Q: What does ωB97X-D3(BJ) give for gaseous Ga(vinyl)2⁻ (singlet, anion of: divinylgallium)?
A: The Ga-C distance (center to ligand) is 2.089 Å and the C-Ga-C angle is 96 degrees.

Task: estimate the DFT (r2SCAN) result for a Ga atom (neighbours O at 1.81, 1.81, 1.86 and 1.88 Å; nearest metal Ga at 2.85 Å; 2.46 Å from the defect) at interstitial H (charge 0; as H on metal; nearest metals Zn at 2.0 Å, Ga at 2.5 Å, Zn at 2.6 Å, Ga at 2.8 Å and Ga at 3.2 Å) in InGaZnO4 (amorphous) (remark: a learned potential made the glass; the structure isn't a minimum in HSE06; this form is never the stable one in HSE06).
Answer: net s spin on the atom (in its PAW sphere) -0.003 electrons, net p spin on the atom (in its PAW sphere) -0.003 electrons and net d spin on the atom (in its PAW sphere) 0.003 electrons

Task: estimate the r²SCAN+rVV10 result for one Ar atom in amorphous SiOₓ with x = 1.75 (modelled as Si40O70) (at one cell's bottleneck, in a ring of 7 Si and 7 O atoms, centred 1.89 Å from the nearest atom of the undisturbed glass, closest contact Ar to O 2.57 Å) (remark: the glass is a bond-switching model).
Answer: length of the hop over the barrier 5.0 Å, largest net move of an atom of the glass in the hop over the barrier 0.3 Å, barrier of that single hop from its shallower side (at coarser settings) 1.48 eV and barrier of that single hop from its deeper side (at coarser settings) 1.65 eV

Q: What does RPBE//rev-vdW-DF2 give for chlorine transfer from adsorbed Ta(NH3)Cl4 to the N-terminated ε-TaN(10-11) surface to form adsorbed Ta(NH3)Cl3 (remark: this method puts whole depositions too far uphill)?
A: The reaction energy (each species adsorbed separately) is -0.88 eV.

Q: What does HSE06-D3(BJ)//r²SCAN+rVV10 give for the reaction N-H* + RuCp2 → N-Ru(C5H5)* + CpH (RuCp2 = bis(cyclopentadienyl)ruthenium) at a full inhibitor layer of acetylacetone (enol) (bound by Hacac + NH2* → C5H7O2* + NH3; 3.4 per nm²) on NH2/NH-terminated amorphous Si3N4 (4.3 NH2/nm², 4.3 NH/nm²) (1.16 nm² cell) (remark: not checked against measurements; from a constrained structure, not a true saddle; its edge-sharing tetrahedra may be unusually reactive; one patch of a glass that a learned potential made; the slab has a lower form)?
A: The transition-state energy (relative to the separated reactants) is 5.92 eV, the activation barrier (from the adsorbed state) is 6.54 eV and the shift of the transition-state energy by the inhibitor (inhibited less uninhibited surface, each at its best site) is 4.06 eV.

Task: estimate the RPBE ΔSCF on r²SCAN+rVV10 geometries result for an N atom (bonded to 2 H and C, and to Ru of the surface) of intact adsorbed tBuNH2 on clean (0001) surface of ruthenium (coverage 0.99 per nm²) (remark: its lab check passed, but had no case like this).
Answer: core-level N 1s binding energy (from the Fermi level, calibrated to one measured line) 399.55 eV

Task: estimate the PBE0-D3(BJ)//ωB97X-D3(BJ) result for the gas-phase ligand exchange Ir(EtCp)(chd) + AlCl3 → Ir(chd)Cl + Al(EtCp)Cl2 (chd: 1,3-cyclohexadiene) (remark: not checked against measurements).
Answer: reaction enthalpy at 298 K 144.6 kJ/mol

Q: What does r²SCAN ΔSCF on r²SCAN+rVV10 geometries give for an O atom (in CH3O3S; bonded to S) of the adsorbed product of the step OH* + MeSO3H → O3SMe* + H2O on α-cristobalite SiO2(101) with 4.9 single silanols per nm² (coverage 0.61 per nm²) (remark: not checked against measurements; the product may have lower forms)?
A: The core-level O 1s binding-energy shift (relative to O bonded to S in gaseous MeSO3H) is -0.18 eV, the initial-state part of the O 1s shift (relative to O bonded to S in gaseous MeSO3H) is 0.61 eV and the final-state (screening) part of the O 1s shift (relative to O bonded to S in gaseous MeSO3H) is -0.79 eV.

Task: estimate the rev-vdW-DF2 result for tin atom replacing gallium in a free-standing GaTe monolayer (remark: not checked against measurements).
Answer: formation energy when neutral (from α-Sn and solid Ga) 1.11 eV

Q: What does a collision-limit estimate on r²SCAN-D4//PBE0-D3(BJ) give for the gas-phase reaction CrCp(CO)2(NO) → Cr(CO)2(NO) + Cp (remark: not checked against measurements; the functionals disagree widely)?
A: The log10 of an upper bound on the high-pressure rate constant in s⁻¹ (200 °C) is -29.2, the log10 of an upper bound on the high-pressure rate constant in s⁻¹ (300 °C) is -20.1 and the log10 of an upper bound on the high-pressure rate constant in s⁻¹ (400 °C) is -13.8.

Q: What does B3LYP-D4/C-PCM give for the first transition state in the aqueous cleavage of the Si-O bond of Si(CH2NH2)(OH)2-OSiH3 (a cluster model of a low-k film or a silane's monolayer) by water (helped by H3PO4) (3 further explicit waters, etchant at 1 mol/L, associative path; at this point: Si-O forms)?
A: The Si-O distance (bond to the leaving group) is 1.670 Å, the magnitude of the imaginary frequency is 102 cm-1, the Si-O distance (forming bond) is 2.295 Å and the angle between the forming bond and the bond to the leaving group is 175 degrees.

Q: What does r²SCAN+rVV10 give for a C atom (in C3H8N; bonded to 3 H and N) of the adsorbed product of the step Hf(NEtMe)4 → Hf(NEtMe)3* + NEtMe* on bare Ge(100) in the p(2×2) buckled-dimer reconstruction (coverage 0.78 per nm²) (remark: the product may have lower forms)?
A: The shortest bond length C-H is 1.09 Å, the longest bond length C-H is 1.10 Å, the bond length C-N is 1.44 Å and the height above the adsorbate-free surface's top heavy atom is 1.5 Å.

Q: What does r²SCAN+rVV10 give for the etch step H2O2(g) → H2O (near the surface, with no covalent bond to it) + O (on the site's neighbour Si and a further Ge), with the surface's Si-Ge parted (the first reaction of H2O2 near the Si-Si back bond of (*Ge)(*GeH)(*Si)SiH) on Si0.5Ge0.5(100)-(2×1):H (one H per dimer atom) (at a site with one Si that starts bonded to Si at 2.36, Si at 2.36, Si at 2.39 and Ge at 2.41 Å, 1.22 nm² cell) (remark: its k-points omit Γ, so the gap may be too wide; one random arrangement of the alloy)?
A: The calculated gap of the thin slab with its surface states (before the step) is 1.68 eV, the calculated gap of the thin slab with its surface states (at the transition state) is 0.97 eV and the calculated gap of the thin slab with its surface states (with the products adsorbed) is 1.72 eV.

Task: estimate the ωB97M-V/C-PCM//B3LYP-D4 result for attack by two HF(aq) on the SiN_x model cluster Si(OH)3-N(SiH3)2 with rupture of the Si–N bond (3 further explicit waters, etchant at 1 mol/L, its parts already together, associative path) (remark: this method missed its lab check; in ωB97M-V/SMD it lies below a neighboring minimum, so is no barrier from that side).
Answer: Gibbs energy of the second transition state relative to the separated reactants (H transfer, 25 °C) 33.8 kJ/mol

Task: estimate the rev-vdW-DF2 result for N2H4 adsorbed on Mo(111).
Answer: shortest bond from adsorbate N to surface Mo 2.40 Å, longest N-H bond length within the adsorbate 1.04 Å and N-N bond length within the adsorbate 1.47 Å

Q: What does PBE0-D3(BJ)/SMD//B3LYP-D4 with no outer waters give for the aqueous conversion of [Co(C10H12N2O8)(H2O)]²⁻ (capped trigonal prismatic, quartet, ligand bound by 2 amine N and 4 carboxyl O) to [Co(C10H12N2O8)(H2O)]²⁻ (octahedral, quartet, ligand bound by 2 amine N and 3 carboxyl O) (ligand, in any protonation state: ethylenediaminetetraacetate) (remark: not checked against measurements)?
A: The standard Gibbs energy change at 25 °C is -4.4 kJ/mol.